First-principles data

r²SCAN+U, with Gd³⁺ and U = 5 eV predicts that monoclinic GdO2 [#12] (U: 5, valence: 3) has a r2SCAN+U energy of the highest occupied 4f state of -5.1 eV and a position of the lowest unoccupied 4f level (r2SCAN+U) of 6.6 eV.
r²SCAN+U, with Gd³⁺ and U = 5 eV predicts that Ba3Sr4Gd3Y3PtTe12 [R3] (U: 5, valence: 3) has a r2SCAN+U energy of the highest occupied 4f state of -9.0 eV and a position of the lowest unoccupied 4f level (r2SCAN+U) of 2.9 eV.
r²SCAN+U, with Sm³⁺ and U = 5 eV predicts that SmGdCrNiSi4 [Pmmn] (U: 5, valence: 3, element: Sm) (remark: with that U on Sm alone) has a r2SCAN+U energy of the highest occupied 4f state of -5.3 eV and a position of the lowest unoccupied 4f level (r2SCAN+U) of 0.30 eV.